Calculations on the reaction Mg-O + NH3 → Mg-NH2 + H-O of one molecule with one Mg-O bond in CaMgSi2O6 with an amorphous structure (at one 2.01 Å bond picked for a low transition state, with the attacked Mg bonded to 4 O, and the leaving O to 1 Si, 2 Mg and 1 Ca at angles of 87°, 113° and 126° to the bond, at the transition state) with r2SCAN+rVV10 (remark: a learned potential made the glass; other bonds change too) yield a Bader charge of the attacked Mg of 1.67 e, a Bader charge of the leaving O of -1.54 e, a Bader charge of the molecule's N of -1.52 e and a Bader charge of the transferred H of 0.66 e.